Crystal, Space group, System, Theory, Remark, Result, experiment
VLiNa2H6, "P21/c, No. 14", -, DFT-r2SCAN, -, net magnetic moment μ 0.00 μB per atom, -
Pb3PF11, "P1, No. 1", gap: HSE06, the Bethe-Salpeter equation (on r2SCAN's bands), -, Eb^BSE (lowest singlet exciton) 1.307 eV; energy offset ΔE of the lowest optically bright exciton from the lowest singlet state 0.000 meV; total oscillator strength f_tot of the first bright exciton 1.30 per nm³; oscillator strength of the first bright exciton along its strongest polarization direction 3.9 per nm³; exciton singlet–triplet splitting 574.6 meV, -
beta-beryllium hydroxide, -, -, DFT-PBE, -, ΔEf -1.72 eV atom⁻¹, formation enthalpy = -902.5 kJ/mol (298 K)
In3LiAs2Se2, "P-4m2, No. 115", -, DFT-r2SCAN, -, net magnetic moment μ 0.00 μB per atom, -
Pt4EuB, "P6/mmm, No. 191", -, DFT-PBE, -, bulk elastic modulus 167 GPa, -
Cu2ZnTiSe4, I-4, -, r2SCAN+rVV10, -, shear modulus μ 19 GPa; modulus of elasticity in tension 53 GPa, -
RhTi3, "Pm-3n, No. 223", -, DFT-r2SCAN, the magnetic order is undecided, maximum on-site magnetic moment 0.37 μB; μ_0M_s 0.08 T; abs(P(EF)) 4 %; energy of the lowest non-ferromagnetic order relative to the ferromagnetic state -2.6 meV per magnetic atom, -
Ba2S3, "I41md, No. 109", -, DFT-r2SCAN, -, net magnetic moment μ 0.00 μB per atom, -